Simulation summary

DFT-r2SCAN predicts that the Σ11 (113)[1-10] symmetric tilt grain boundary in fcc Ir (pulled along its normal at 0 K with the lateral lattice held, 22-site bicrystal 2.7 Å across at its narrowest with boundaries 13 Å apart, 450 eV cutoff, strain counted from the clean bicrystal's length) (remark: less sure, as a step didn't converge; a rearranged structure's, as it gave way in part first, so it may depend much on the loading steps) has a distance between the Ir-Ir neighbours that the load stretches most (at the highest stress) of 5.13 Å, a radius of the largest void, to the nearest nucleus (at the highest stress) of 2.6 Å and a largest lateral slip between neighbouring atoms (at the highest stress) of 2.2 Å.